DFT results

pair of neutral Ru and Au atoms in vacuum, most stable electronic state found, E = 0 for the dissociated atoms by scalar-relativistic MP2 (remark: not checked against measurements) => interaction energy (1.5 Å apart) 26.06 eV, interaction energy (1.6 Å apart) 16.09 eV, interaction energy (1.8 Å apart) 5.318 eV, interaction energy (2 Å apart) 0.484 eV, interaction energy (2.2 Å apart) -1.572 eV, interaction energy (2.4 Å apart) -2.233 eV